Simulation summary

intermetallic Ca4PdAu (P4/mmm, tetragonal) by r²SCAN → elastic modulus c11 53.8 GPa, elastic modulus c12 41.0 GPa, elastic modulus c13 16.4 GPa, elastic modulus c33 78.1 GPa, elastic modulus c44 6.3 GPa, elastic modulus c66 31.8 GPa
intermetallic Ni3Rh (C2/m, monoclinic) by r²SCAN → Ni 3d PDOS at EF (states/eV/Ni atom) 1.01, Rh 4d PDOS at EF (states/eV/Rh atom) 0.74
potassium thorium plutonium telluride K2Th2PuTe6 (C2/m, monoclinic) by r2SCAN+rVV10 → bandgap calculated with spin–orbit coupling (SOC) 0.00 eV
PrNpO2I2 (P4mm) by r2SCAN+rVV10 → mn* parallel to the (001) plane 8.0 m_0, electron effective mass along the c axis 22 m_0